Compound; Space group; System; Functional; Remark; Surface energy [J/m2]
InGa2P3; C2; (100) surface, 5.9 Å film; MACE-MPA-0 (machine-learned potential); -; 0.7
NbRu2Al; P4/mmm, #123; (110) surface plane, 8.7 Å film; r²SCAN+rVV10; doubtful: it includes the strain energy of another functional's geometry; 2.7
La3Rh2In3; P-62m; (10-10) surface, 6.6 Å film; DFT-PBEsol; -; 1.0
Cs2SeF4Cl2; I4/m, #87; (101) surface plane, 5.8 Å film; HISS+SOC; doubtful: it includes the strain energy of another functional's geometry; 0.1
Mg4Pt2InAl; P-6m2; (11-20) surface, 6.7 Å film; DFT-PBEsol; -; 1.1
GdTe2; P4/nmm, #129; (100) surface plane, 6.6 Å film; DFT-r2SCAN; doubtful: it includes the strain energy of another functional's geometry; 0.7
MgZn2Te3; Cc; (010) surface, 6.6 Å film; DFT-r2SCAN; -; 0.4
Ti2ZnO; Cmcm, #63; (001) surface plane, 8.2 Å film; DFT-HSE06; doubtful: it includes the strain energy of another functional's geometry; 1.4
Al2GeO5; Cmcm, #63; (001) surface plane, 4.7 Å film; rigid-ion Morse (force field); -; 2.2
Zr4TiZn; Cmmm, #65; (010) surface plane, 12.9 Å film; MACE-MPA-0 (machine-learned potential); -; 1.6
Y2SnC; P6_3/mmc, #194; (10-10) surface plane, 12.4 Å film; DFT-PBEsol; -; 1.4
MnNi5; Cmmm, #65; (100) surface plane, 5.2 Å film; DFT-r2SCAN; -; 2.5
SrZnOTe; P6_3mc, #186; (11-20) surface plane, 8.3 Å film; DFT-PBEsol; -; 0.5
Cu2HfS3; P2_1/m, #11; (010) surface plane, 5.5 Å film; DFT-PBEsol; -; 0.8
Fe3Ge; Pm-3m, #221; (311) surface plane, 5.4 Å film; DFT-HSE06; doubtful: it includes the strain energy of another functional's geometry; 1.9
InSn2Te4; I-42d, #122; (110) surface plane, 7.4 Å film; DFT-PBEsol; -; 0.3